HSE06 on r2SCAN geometries run on a-In-Zn-O (cation ratio In:Zn = 1:5), O atom (bonded to 4 Zn; 3.22 Å from the defect) at interstitial H (charge -1; as a hydroxyl; nearest metals Zn at 2.4 Å, Zn at 2.5 Å, Zn at 2.7 Å, Zn at 2.8 Å and In at 2.8 Å) (remark: such values missed their lab check; a learned potential made the glass; it may ionize in a larger cell; metals trap two of the electrons, and in HSE06 such forms are almost never as stable as charge +1; includes a lasting rearrangement of the glass) finished: quadrupole coupling C_Q of ¹⁷O = 2.75 MHz
HSE06 on r2SCAN geometries run on a-In-Zn-O (cation ratio In:Zn = 1:2), O atom (bonded to 4 In; 2.53 Å from the defect) at an O vacancy holding two H (charge 0; as two H on metals; the missing O was bonded to 1 In and 3 Zn; nearest metals Zn at 1.8 Å, In at 1.8 Å, Zn at 2.2 Å, Zn at 2.7 Å and In at 3.2 Å) (remark: such values missed their lab check; a learned potential made the glass) finished: quadrupole coupling C_Q of ¹⁷O = -2.03 MHz
HSE06 on r2SCAN geometries run on amorphous Ga-Zn oxide (Ga:Zn = 1:1), O atom (bonded to 1 Ga and 2 Zn; 2.89 Å from the defect) at an O vacancy with one H 2.2 Å away (charge -1; as H on metal; the missing O was bonded to 2 Ga and 2 Zn; the metals nearest to the vacant site are Ga at 1.4 Å, Ga at 1.6 Å, Zn at 2.1 Å, Zn at 2.6 Å and Zn at 2.7 Å) (remark: such values missed their lab check; a learned potential made the glass; metals trap two of the electrons) finished: quadrupole coupling C_Q of ¹⁷O = -4.41 MHz
r2SCAN run on amorphous Ga-Zn oxide (Ga:Zn = 5:1), O atom (bonded to 2 Ga and 1 Zn at 1.81 to 1.98 Å), defect-free, quenched sample 6 (remark: such values missed their lab check; a learned potential made the glass) finished: quadrupole coupling C_Q of ¹⁷O = 4.74 MHz, field-gradient asymmetry η = 0.25
HSE06 on r2SCAN geometries run on amorphous InGaZnO4 (a-InGaZnO4), O atom (bonded to 1 In and 2 Ga; 3.03 Å from the defect) at an O vacancy with one H 3.5 Å away (charge -1; as H on metal; the missing O was bonded to 3 In and 1 Ga; the metals nearest to the vacant site are In at 1.6 Å, In at 1.8 Å, In at 2.2 Å, Zn at 3.5 Å and Ga at 3.6 Å) (remark: such values missed their lab check; a learned potential made the glass; metals trap two of the electrons, and in HSE06 such forms are almost never as stable as charge +1) finished: quadrupole coupling C_Q of ¹⁷O = 6.29 MHz
r2SCAN run on amorphous In-Ga-Zn oxide (In:Ga:Zn = 1:1:2), O atom (bonded to 4 Zn; 3.11 Å from the defect) at an O vacancy with one H 3.7 Å away (charge -1; as H on metal; the missing O was bonded to 2 Ga and 1 Zn; the metals nearest to the vacant site are Zn at 1.4 Å, In at 1.9 Å, Zn at 2.3 Å, Ga at 3.0 Å and Zn at 3.3 Å) (remark: such values missed their lab check; a learned potential made the glass; metals trap two of the electrons, and in HSE06 such forms are almost never as stable as charge +1) finished: quadrupole coupling C_Q of ¹⁷O = 2.17 MHz, field-gradient asymmetry η = 0.82
LAK on r2SCAN geometries run on a-In-Ga-O (cation ratio In:Ga = 1:5), O atom (bonded to 3 Ga; 3.00 Å from the defect) at interstitial H (charge -1; as a hydroxyl; nearest metals Ga at 2.6 Å, In at 2.7 Å, Ga at 2.8 Å, Ga at 2.9 Å and Ga at 3.2 Å) (remark: such values missed their lab check; a learned potential made the glass; metals trap two of the electrons, and in HSE06 such forms are almost never as stable as charge +1; includes a lasting rearrangement of the glass) finished: quadrupole coupling C_Q of ¹⁷O = 4.44 MHz
LAK on r2SCAN geometries run on amorphous indium gallium zinc oxide with an atomic ratio of In:Ga:Zn = 2:3:1, O atom (neighbours Ga at 1.89 Å (which has 4 O), Ga at 1.92 Å (4 O), Zn at 2.10 Å (4 O); 1.84 Å from the defect) at an O vacancy holding one H (charge +1; as H on metal; the missing O was bonded to 2 Ga and 1 Zn; nearest metals Ga at 1.7 Å, Zn at 2.2 Å, Ga at 2.2 Å, Zn at 2.8 Å and Ga at 3.2 Å) (remark: such values missed their lab check; a learned potential made the glass; includes a lasting rearrangement of the glass) finished: quadrupole coupling C_Q of ¹⁷O = 3.74 MHz, field-gradient asymmetry η = 0.30
HSE06 on r2SCAN geometries run on a-In-Ga-O (cation ratio In:Ga = 1:1), O atom (bonded to 3 In at 2.15 to 2.29 Å), non-defective cell, melt-quench realization 8 (remark: such values missed their lab check; a learned potential made the glass) finished: quadrupole coupling C_Q of ¹⁷O = 3.76 MHz
HSE06 on r2SCAN geometries run on a-In-Ga-O (cation ratio In:Ga = 2:1), O atom (bonded to 3 In and 1 Ga; 3.59 Å from the defect) at interstitial H (charge +1; as a hydroxyl; nearest metals In at 2.5 Å, In at 2.6 Å, In at 2.8 Å, Ga at 2.9 Å and In at 3.0 Å) (remark: such values missed their lab check; a learned potential made the glass; includes a lasting rearrangement of the glass) finished: quadrupole coupling C_Q of ¹⁷O = 1.65 MHz
r2SCAN run on a-In-Zn-O (cation ratio In:Zn = 2:1), O atom (bonded to 3 In at 2.11 to 2.13 Å), non-defective cell, melt-quench realization 8 (remark: such values missed their lab check; a learned potential made the glass) finished: quadrupole coupling C_Q of ¹⁷O = 3.09 MHz, field-gradient asymmetry η = 0.80
r2SCAN run on amorphous Ga2O3 (a-Ga2O3), O atom (bonded to 3 Ga; 2.91 Å from the defect) at an O vacancy holding two H (charge +2; as one H on metal and a hydroxyl; the missing O was bonded to 3 Ga; nearest metals Ga at 1.7 Å, Ga at 2.1 Å, Ga at 2.9 Å, Ga at 3.3 Å and Ga at 3.4 Å) (remark: such values missed their lab check; a learned potential made the glass) finished: quadrupole coupling C_Q of ¹⁷O = 6.24 MHz, field-gradient asymmetry η = 0.30
HSE06 on r2SCAN geometries run on amorphous indium gallium zinc oxide with an atomic ratio of In:Ga:Zn = 2:1:3, O atom (bonded to 1 In and 3 Zn; 2.58 Å from the defect) at interstitial H (charge +1; as a hydroxyl; nearest metals Zn at 2.4 Å, Zn at 2.5 Å, In at 2.5 Å, Ga at 2.7 Å and In at 2.7 Å) (remark: such values missed their lab check; a learned potential made the glass; includes a lasting rearrangement of the glass) finished: quadrupole coupling C_Q of ¹⁷O = 2.33 MHz
HSE06 on r2SCAN geometries run on a-Ga-Zn-O (cation ratio Ga:Zn = 1:2), O atom (bonded to 1 Ga and 2 Zn at 1.84 to 1.96 Å), non-defective cell, melt-quench realization 7 (remark: such values missed their lab check; a learned potential made the glass) finished: quadrupole coupling C_Q of ¹⁷O = -5.44 MHz
LAK on r2SCAN geometries run on a-In-Ga-O (cation ratio In:Ga = 3:1), O atom (bonded to 2 In and 1 Ga; 3.64 Å from the defect) at an O vacancy (charge +2; the missing O was bonded to 2 In and 1 Ga; nearest metals Ga at 2.1 Å, In at 2.5 Å, In at 2.7 Å, In at 3.1 Å and In at 3.2 Å) (remark: such values missed their lab check; a learned potential made the glass) finished: quadrupole coupling C_Q of ¹⁷O = 5.57 MHz
HSE06 on r2SCAN geometries run on amorphous indium gallium zinc oxide with an atomic ratio of In:Ga:Zn = 10:1:1, O atom (bonded to 2 In, 1 Ga and 1 Zn; 3.59 Å from the defect) at an O vacancy (charge 0; the missing O was bonded to 2 In and 1 Ga; nearest metals Ga at 1.5 Å, In at 1.6 Å, In at 2.3 Å, In at 3.2 Å and In at 3.5 Å) (remark: such values missed their lab check; a learned potential made the glass) finished: quadrupole coupling C_Q of ¹⁷O = 3.70 MHz
LAK on r2SCAN geometries run on amorphous indium gallium zinc oxide with an atomic ratio of In:Ga:Zn = 1:3:2, O atom (bonded to 2 Ga and 1 Zn; 3.62 Å from the defect) at an O vacancy holding one H (charge -1; as H on metal; the missing O was bonded to 2 Ga and 2 Zn; nearest metals Ga at 1.8 Å, Zn at 2.2 Å, Ga at 2.4 Å, Zn at 3.3 Å and Ga at 3.6 Å) (remark: such values missed their lab check; a learned potential made the glass; metals trap two of the electrons, and in HSE06 such forms are almost never as stable as charge +1) finished: quadrupole coupling C_Q of ¹⁷O = 4.08 MHz
r2SCAN run on amorphous In-Ga-Zn oxide (In:Ga:Zn = 3:2:1), O atom (bonded to 1 In, 1 Ga and 1 Zn at 1.84 to 2.05 Å), defect-free, quenched sample 6 (remark: such values missed their lab check; a learned potential made the glass) finished: quadrupole coupling C_Q of ¹⁷O = 5.34 MHz, field-gradient asymmetry η = 0.51
LAK on r2SCAN geometries run on a-In-Zn-O (cation ratio In:Zn = 5:1), O atom (bonded to 1 In and 2 Zn; 3.57 Å from the defect) at an O vacancy (charge +2; the missing O was bonded to 3 In and 1 Zn; nearest metals Zn at 2.1 Å, In at 2.4 Å, In at 2.5 Å, In at 2.6 Å and In at 3.1 Å) (remark: such values missed their lab check; a learned potential made the glass) finished: quadrupole coupling C_Q of ¹⁷O = -3.14 MHz
r2SCAN run on amorphous In-Ga-Zn oxide (In:Ga:Zn = 2:1:2), O atom (bonded to 1 In and 2 Ga at 1.86 to 2.08 Å), defect-free, quenched sample 6 (remark: such values missed their lab check; a learned potential made the glass) finished: quadrupole coupling C_Q of ¹⁷O = 5.57 MHz, field-gradient asymmetry η = 0.25
HSE06 on r2SCAN geometries run on amorphous In-Zn oxide (In:Zn = 1:3), O atom (bonded to 2 In and 2 Zn at 2.02 to 2.41 Å), defect-free, quenched sample 5 (remark: such values missed their lab check; a learned potential made the glass; the sign means little, as η is near 1) finished: quadrupole coupling C_Q of ¹⁷O = 3.03 MHz
r2SCAN run on amorphous indium gallium zinc oxide with an atomic ratio of In:Ga:Zn = 1:4:1, O atom (bonded to 4 Ga; 3.67 Å from the defect) at interstitial H (charge -1; as a hydroxyl; nearest metals Zn at 2.3 Å, Ga at 2.3 Å, In at 2.5 Å, Ga at 2.8 Å and Ga at 3.0 Å) (remark: such values missed their lab check; a learned potential made the glass; metals trap two of the electrons, and in HSE06 such forms are almost never as stable as charge +1) finished: quadrupole coupling C_Q of ¹⁷O = 2.03 MHz, field-gradient asymmetry η = 0.61
HSE06 on r2SCAN geometries run on amorphous indium gallium zinc oxide with an atomic ratio of In:Ga:Zn = 4:1:1, O atom (bonded to 2 In and 1 Ga; 2.73 Å from the defect) at interstitial H (charge +1; as a hydroxyl; nearest metals Zn at 2.5 Å, In at 2.6 Å, In at 2.6 Å, In at 3.3 Å and Zn at 3.4 Å) (remark: such values missed their lab check; a learned potential made the glass) finished: quadrupole coupling C_Q of ¹⁷O = 5.60 MHz
r2SCAN run on amorphous indium gallium zinc oxide with an atomic ratio of In:Ga:Zn = 5:1:3, O atom (bonded to 4 In; 3.16 Å from the defect) at interstitial H (charge -1; as H on metal; nearest metals In at 1.8 Å, In at 2.0 Å, Zn at 2.5 Å, Zn at 2.7 Å and In at 2.9 Å) (remark: such values missed their lab check; a learned potential made the glass; usually not the lowest form at this charge) finished: quadrupole coupling C_Q of ¹⁷O = -1.41 MHz, field-gradient asymmetry η = 0.56